First-principles data

* KGe<sub>3</sub>As<sub>3</sub> (space group Pnma), temperature: 600 K: r2SCAN+rVV10 lattice thermal conductivity along the a axis within a single 100 nm grain 0.56 W m⁻¹ K⁻¹, b-axis lattice thermal conductivity of a single 100 nm grain 2.3 W m⁻¹ K⁻¹, intragrain lattice thermal conductivity along c for a grain size of 100 nm 0.24 W m⁻¹ K⁻¹
* MgTiNi<sub>2</sub>Bi<sub>2</sub> (space group I-42d), temperature: 300 K: r2SCAN meta-GGA lattice thermal conductivity along the a axis within a single 100 nm grain 4.2 W m⁻¹ K⁻¹, b-axis lattice thermal conductivity of a single 100 nm grain 4.2 W m⁻¹ K⁻¹, intragrain lattice thermal conductivity along c for a grain size of 100 nm 3.9 W m⁻¹ K⁻¹
* melilite-type Ba<sub>2</sub>ZnGe<sub>2</sub>OS<sub>6</sub>, temperature: 300 K: r2SCAN meta-GGA lattice thermal conductivity along the a axis within a single 100 nm grain 1.3 W m⁻¹ K⁻¹, b-axis lattice thermal conductivity of a single 100 nm grain 1.3 W m⁻¹ K⁻¹, intragrain lattice thermal conductivity along c for a grain size of 100 nm 1.3 W m⁻¹ K⁻¹
* MgZr<sub>2</sub>O<sub>5</sub> (space group Cmcm), temperature: 600 K: r2SCAN meta-GGA lattice thermal conductivity along the a axis within a single 100 nm grain 3.8 W m⁻¹ K⁻¹, b-axis lattice thermal conductivity of a single 100 nm grain 2.9 W m⁻¹ K⁻¹, intragrain lattice thermal conductivity along c for a grain size of 100 nm 3.0 W m⁻¹ K⁻¹